Computed values

Q: What does DD-RSH-CAM give for Cr on Si's site in Si2CN4 [Aea2]?
A: The distance from the Cr atom to its nearest neighbour, N (charge +2) is 1.75 Å, the displacement of the Cr atom from the lattice site (charge +2) is 0.13 Å, the distance from the Cr atom to its nearest neighbour, N (charge +1) is 1.77 Å, the displacement of the Cr atom from the lattice site (charge +1) is 0.11 Å, the distance from the Cr atom to its nearest neighbour, N (charge 0) is 1.78 Å and the displacement of the Cr atom from the lattice site (charge 0) is 0.09 Å.